Simulation summary

PBEsol on r²SCAN geometries run on substitutional Au on the W site in amorphous W₃₉Si₂₃N₃₈, averaged over sites (remark: not checked against measurements; a learned potential made the glass; sites were chosen for an easy hop of the host's atom) finished: migration barrier into a neighboring W vacancy = 1.44 eV
GGA-PBEsol run on diffusion of the pair of substitutional Zr and a vacancy on Si sites along the (114)[1-10] symmetric tilt grain boundary in C11b WSi2 (remark: not checked against measurements) finished: migration energy along [11̄0] = 3.68 eV, migration energy along [221̄] = 5.68 eV, migration barrier along the easiest direction, referenced to bulk = 1.96 eV
ωB97X-D3(BJ) run on transition state of the gas-phase oxygen transfer Ru(cymene) + N2O → RuO(cymene) + N2, singlet path; cymene: p-cymene finished: length of the breaking N–O bond = 1.24 Å, MBO(N–O) for the breaking bond = 1.53, incipient Ru–O bond distance = 3.23 Å, forming-bond Ru-O Mayer BO = 0.15
PW6B95-D3(BJ)//ωB97X-D3(BJ) run on gas-phase conversion of GeCl₂F₂ to GeClF₃ via protonolysis by HF with release of HCl finished: ΔH_r(T = 298 K) = 6.6 kJ/mol
HSE06 run on 4H-SiC (P63mc), C on Si's site next to F on C's site, on the hexagonal site of Si and the quasi-cubic site of C, net spin 0 μB at charge +1 and 1 μB at charge 0 (remark: may be a broken-symmetry spin state) finished: mass-weighted lattice relaxation ΔQ between the +1 and 0 charge states = 4.83 amu^½ Å, maximum ionic displacement between the +1 and 0 charge states = 0.77 Å
LDA run on cubic zinc-blende AlN with 16.7% of the cations substituted by Be and 16.7% by Ge, no applied stress, one SQS realization with cell contents Al₃₂Be₈Ge₈N₄₈ (remark: not checked against measurements) finished: cell length a = 4.290 Å
rev-vdW-DF2 run on SiI₂N(CH₃)₂(ads) → N(CH₃)₂(ads) + SiI₂(ads) on ScSi(010) (Sc/Si termination, cell axes c < a < b) (remark: this method missed its lab check; a reactant or product has no intact minimum; further bonds break past the saddle) finished: activation energy from the adsorbed reactant = 0.74 eV
rev-vdW-DF2 run on clean Ag(111), ordered monolayer of the alkyne C10H18 (R-C≡CH → RCC* + ½ H2, R = octyl), grafting density 4.63 molecules/nm², 1 per simulation cell (remark: not checked against measurements) finished: per-molecule reaction energy ΔE_r (from the uncoated surface and gaseous reactant, ΔE_r < 0 favorable) = -0.67 eV, areal reaction energy ΔE/A (uncoated surface and gas as reference, ΔE < 0 favorable) = -3.1 eV/nm², Φ_bare = 4.77 eV